| crystal | symmetry | system | method | remark | result |
|---|---|---|---|---|---|
| amorphous In-Zn-O with In:Zn = 1:2 | - | Zn atom (bonded to 5 O; to 4 O without the defect; 3.96 Å from the defect) at an O vacancy (charge 0; the missing O was bonded to 1 In and 3 Zn; nearest metals Zn at 1.5 Å, Zn at 1.7 Å, Zn at 1.8 Å, In at 2.8 Å and In at 2.9 Å) | LAK on r²SCAN geometries | such values missed their lab check; a learned potential made the glass | quadrupole coupling C_Q of ⁶⁷Zn -21.5 MHz |
| adlayer of C2H5 on Al-terminated D023-ZrAl3(110) | - | lateral cell area: 1.47 nm² | r²SCAN+rVV10//rev-vdW-DF2 | not checked against measurements; the surface itself rearranges; at best metastable in rev-vdW-DF2; may be far too high, as forms that rebuild the surface were set aside | mean formation energy per adsorbate (8.8 per nm², against CH4(g) and H2(g)) 1.73 eV; mean formation energy per adsorbate (10.2 per nm², against CH4(g) and H2(g)) 2.00 eV |
| gaseous Rh(OH)2Cl | - | - | ωB97M-V//ωB97X-D3(BJ) | - | energy of the triplet relative to the singlet 25.7 kJ/mol |
| non-crystalline Ta3N5 | - | one Ar atom, at one cell's bottleneck, in a ring of 5 Ta and 5 N atoms, centred 1.78 Å from the nearest atom of the undisturbed glass, closest contact Ar to N 2.44 Å | PBE0-D3(BJ) on r²SCAN+rVV10 geometries | not checked against measurements; a learned potential made the glass; bonds of the glass change; a lower path may be missing | barrier to permeation (highest point of the easiest path through the glass, relative to the free gas) 5.51 eV |
| fluorine-passivated Si(100)-2×1 surface with one fluorine atom on each dimer atom | - | etch step (*Si)SnF3 → *SiF + SnF2(g) (SnF2 leaving; once the site has reacted with 2 F2; Sn in place of the reacting Si atom), 1.18 nm² slab model | RPBE//r²SCAN+rVV10 | r2SCAN+rVV10 missed its lab check on barriers; may include the relief of strain in an etched pit | reverse barrier (from the adsorbed products) 1.56 eV |
| SiHCH3_ad → CH3_ad + SiH_ad on NiSi(010) (Ni/Si-term., b < a < c) | - | - | harmonic transition-state theory on rev-vdW-DF2 | this method missed its lab check on barriers | log10 of the forward rate constant in s⁻¹ (200 °C) 3.6; log10 of the forward rate constant in s⁻¹ (300 °C) 5.1; log10 of the forward rate constant in s⁻¹ (400 °C) 6.2; log10 of the backward rate constant in s⁻¹ (300 °C, per site at unit coverages) 4.6 |
| HfZrO4 | Pc | Al on Zr's site next to interstitial H, polar orthorhombic phase, Hf and Zr in alternate (001) planes, charge -1, spin 1/2, about C1 symmetry, nucleus: H with 1 O at 0.98 Å and 1 Hf at 2.40 Å, part of the defect, 2.73 Å from the atom with the most spin | HSE06 | this charge is never the stable one | principal ¹H hyperfine value (smallest in size) 15.0 MHz; principal ¹H hyperfine value (middle in size) 16.3 MHz; principal ¹H hyperfine value (largest in size) 21.8 MHz |
| rutile GeO2 | P42/mnm | Tc-for-Ge substitution (Tc(Ge)), charge +1, spin 1, about C2h symmetry, nucleus: Tc with 6 O at 1.91 to 1.94 Å, part of the defect and with the most spin | DD-PBE0 on HSE06 geometries | the ground state is unsure | net spin on the atom (in its Voronoi cell) 1.571 electrons |
| ruthenium silicide RuSi | Pm-3m | vacancy-mediated migration of Ga, substitutional on the Ru site, paired with a Ru vacancy, chemical potentials limited by the elemental phases or spontaneous vacancy formation, competing compounds neglected | r²SCAN | this method missed its lab check; may not be converged with the cell's size; diffusion in real samples may be far faster | activation energy of diffusion with equilibrium vacancies (Ru-rich) 4.26 eV; activation energy of diffusion with equilibrium vacancies (Si-rich) 3.99 eV |
| hydroxylated monoclinic HfO2(-111) surface (2.3 terminal OH/nm², 2.3 bridging OH/nm²) | - | C atom (bonded to 3 H and C; 1.6 Å above the adsorbate-free surface's top heavy atom) of intact adsorbed Hf(NEt2)4, adsorbate coverage of 0.57 per nm² | PBEsol ΔSCF on r²SCAN+rVV10 geometries | not checked against measurements; at best metastable, as a reacted form is lower | core-level C 1s binding-energy shift (relative to C bonded to 3 H and C in gaseous Hf(NEt2)4) -0.28 eV |
| amorphous SiOCN with 11% H (modelled as Si40O40N18C10H14) | - | reaction Si-N + HBr → Si-Br + H-N of one molecule with one Si-N bond, at one 1.69 Å bond picked for a low transition state, with the attacked Si bonded to 2 O and 2 N, and the leaving N to 1 H and 2 Si at angles of 117° and 135° to the bond, with the molecule beside it, before it reacts | r²SCAN+rVV10 | the glass is a bond-switching model | Bader charge of the attacked Si 3.18 e; Bader charge of the leaving N -1.98 e; Bader charge of the molecule's Br -0.18 e; Bader charge of the transferred H 0.19 e |
| α-cristobalite SiO2(101) with 4.9 single silanols per nm² | - | band of the symmetric C-H stretch of CH3 bonded to C (3 modes per cell) at the reacting site after the step O-HfCl3* + tBuOH → O-HfCl2(OtBu)* + HCl (earlier: HfCl4 binds at O-H and loses Cl as HCl), 1.6 nm² cell | rev-vdW-DF2 | not checked against measurements; the product may have lower forms | infrared intensity (per cell, field normal to the surface) 3.6 km/mol |